First-principles data

Task: estimate the r2SCAN+rVV10 result for 2H-MoSe2:Br (P63/mmc, 6.25% Se-site substitution, [Br] = 2.0×10²¹ cm⁻³) (bulk layered crystal, periodic array of neutral dopants, at the undoped r2SCAN+rVV10 lattice, site symmetry 3m) (remark: not checked against measurements).
Answer: mean nearest-neighbor distance of Br 2.640 Å, displacement of Br from the lattice site 0.11 Å and mean nearest-neighbor distance of the replaced atom in the undoped host 2.530 Å